Simulation summary

compound	space group	system	functional	remark	result
rock-salt YSe	Fm-3m	(001) surface, 17.1 Å film	r2SCAN	doubtful: it includes the strain energy of another functional's geometry	surface energy 0.5 J/m²
Pt3Cd	Pm-3m	(111) surface, 11.5 Å film	PBEsol	-	surface energy 1.5 J/m²
zinc-blende FeN	F$\bar{4}$3m	-	PBEsol	-	density of states within about 0.4 eV of the Fermi level 0.657 states/eV per atom
alpha-MoSi2	I4/mmm	-	r2SCAN	-	density of states within about 0.2 eV of the Fermi level 0.071 states/eV per atom
M'-YTaO4	P2/c	Hf substituting for Ta, 1 in 4	PBE0	doubtful: the result may have an error that comes from the set-up or the analysis	computed gap between filled and empty levels 0.000 eV
Nb$_{2}$W$_{2}$Se$_{3}$STe$_{4}$	P3m1	-	r2SCAN+rVV10+SOC	doubtful: the average over energy may be far from the value at the Fermi level itself, and can even change the other way	density of states within about 0.4 eV of the Fermi level 0.428 states/eV per atom
O3-type CrNaS$_{2}$	-	neutral Na vacancy (VNa), 28-atom cell	r2SCAN+rVV10	-	computed widest gap near the Fermi level 1.696 eV; computed gap between filled and empty levels 0.000 eV
Si$_{3}$C	P$\bar{4}$m2	-	GFN1-xTB (tight binding)	-	density of states within about 0.4 eV of the Fermi level 0.119 states/eV per atom
MoLiC$_{2}$(11$\bar{2}$0) surface	R$\bar{3}$m	7.7 Å film	PBEsol	-	work function 4.8 eV
AlInAsSb(110) surface	P222$_{1}$	13.1 Å film	PBE	-	mean distance to the nearest neighbour 2.594 Å; distance between the film's outermost nuclei 11.88 Å; shortest distance between two atoms 2.471 Å
Al$_{2}$Ni$_{3}$Ti(11$\bar{2}$0) surface	P$\bar{3}$m1	8.2 Å film	PBE	-	work function 4.5 eV
GaCuSe$_{2}$	P3m1	Ga-site Zn (ZnGa), 1 in 9	PBEsol	-	substitution energy -0.7 eV
Pb$_{2}$SSe(11$\bar{2}$0) surface	R$\bar{3}$m	8.6 Å film	PBEsol	-	electron affinity 3.4 eV
Mo$_{4}$YN$_{5}$	P4/mmm	neutral Mo vacancy (VMo), 30-atom cell, from the pure elements	PBE	doubtful: it includes the strain energy of another functional's geometry	formation energy 1.4 eV
AuLi$_{2}$Mg$_{3}$	P$\bar{3}$m1	-	MACE-MPA-0 (machine-learned potential)	-	shear modulus (Hill average) 24.71 GPa; Young's modulus (Hill average) 61.91 GPa; highest zone-centre vibration of the computed cell 350.7 cm⁻¹; energy of mixing from MgAu and MgLi in the Pm-3m structure -77.01 meV/atom; Poisson's ratio (Hill average) 0.253; longitudinal speed of sound in a polycrystal 4.158 km/s
LiP$_{5}$(100) surface	Pna2$_{1}$	10.5 Å film	HSE06@PBE	-	computed band gap 1.3 eV